Calculated properties

compound, symmetry, theory, result
NH₄CuCl₃, P4̄m2, r2SCAN+U, volume 12.6 Å³/atom
intermetallic CoPd₂Ag, R3̄m, DFT (r2SCAN), "electrons per atom (filled shells, Co 3d) 7.6; band centre from the Fermi level (filled shells, Co 3d) -2.86 eV; electrons per atom (filled shells, Pd 4d) 9.4; band centre from the Fermi level (filled shells, Pd 4d) -2.86 eV; electrons per atom (filled shells, Ag 4d) 9.9; band centre from the Fermi level (filled shells, Ag 4d) -4.76 eV"
BaMnUO6, P312, r2SCAN+U, energy above hull 57 meV/atom; density 6.14 g/cm³
Na2Pb(CO3)2, R-3, DFT (r2SCAN), mean Bader basin volume (Na) 8.4 Å³; mean Bader basin volume (Pb) 23.0 Å³; mean Bader basin volume (C) 3.3 Å³; mean Bader basin volume (O) 16.1 Å³
ScNi₆As₄ (scandium nickel arsenide), P6̄m2, DFT (r2SCAN), reflectance (450 nm) 47 %; reflectance (550 nm) 46 %; reflectance (633 nm) 46 %; reflectance (650 nm) 47 %
Ra2BiI, R-3m, r2SCAN+rVV10, field gradient Vzz (Ra) 10.3 ×10²¹ V/m²; field gradient's asymmetry (Ra) 0.00; field gradient Vzz (Bi) 10.4 ×10²¹ V/m²; field gradient's asymmetry (Bi) 0.00; quadrupole coupling size (Bi) 106 MHz; highest NQR line (Bi) 17.7 MHz
SrCu₉Si₂ (strontium copper silicide), I4₁/amd, DFT (r2SCAN), volume 13.7 Å³/atom
Rb2CaPbCl6, P21/c, r2SCAN+rVV10, mean Bader charge (Rb) 0.87 e; mean Bader charge (Ca) 1.59 e; mean Bader charge (Pb) 1.34 e; mean Bader charge (Cl) -0.78 e